DFT results

monoclinic Ta<sub>2</sub>Nb<sub>2</sub>C<sub>3</sub> (C2/m, #12)
functional: r²SCAN
elastic tensor component C<sub>44</sub>: 147 GPa
elastic tensor component C<sub>55</sub>: 137 GPa
elastic tensor component C<sub>66</sub>: 190 GPa
elastic tensor component C<sub>15</sub>: 16.9 GPa
elastic tensor component C<sub>25</sub>: 7.2 GPa
elastic tensor component C<sub>35</sub>: 38.7 GPa

tetragonal Rb<sub>4</sub>TlF<sub>5</sub> (I4, #79)
functional: r2SCAN with spin–orbit coupling
SOC-induced valence-band spin splitting: 0.00 meV
energy separation of the spin-split conduction bands: 28 meV
linear spin-splitting coefficient of the conduction band: 0.13 eV Å

monoclinic Sr<sub>6</sub>PN<sub>2</sub>F<sub>3</sub> (C2/m, #12)
functional: r²SCAN
cell volume per atom: 21.7 Å^3/atom

orthorhombic TlCl (Cmcm, #63)
functional: r2SCAN+rVV10
elastic tensor component C<sub>44</sub>: 9.6 GPa
elastic tensor component C<sub>55</sub>: 22.7 GPa
elastic tensor component C<sub>66</sub>: 3.0 GPa

TiNb2Au (P4mm)
functional: r²SCAN
average QTAIM atomic volume of Ti: 11.4 Å^3
average QTAIM atomic volume of Nb: 17.5 Å^3
average QTAIM atomic volume of Au: 23.4 Å^3

Rb2BiPuSe4 (P2/m)
functional: r2SCAN+rVV10
shortest Pu–Se distance: 2.94 angstrom
shortest Bi–Se distance: 2.97 angstrom
shortest Rb–Se distance: 3.41 angstrom

cubic Rb<sub>3</sub>Pb<sub>4</sub>F<sub>12</sub> (Im-3, #204)
functional: r²SCAN
EFG tensor eigenvalue V<sub>zz</sub> for Rb: -4.78 ×10²¹ V/m²
quadrupole asymmetry parameter for rubidium: 0.60
abs(C<sub>Q</sub>) for Rb: 15.4 MHz
highest pure quadrupole resonance frequency of rubidium: 8.16 MHz
EFG tensor eigenvalue V<sub>zz</sub> for Pb: 10.1 ×10²¹ V/m²
quadrupole asymmetry parameter for lead: 0.00

KInCl2F2 (P4/mmm)
functional: r²SCAN
shortest In–F distance: 2.08 angstrom
shortest In–Cl distance: 2.48 angstrom
shortest K–Cl distance: 3.36 angstrom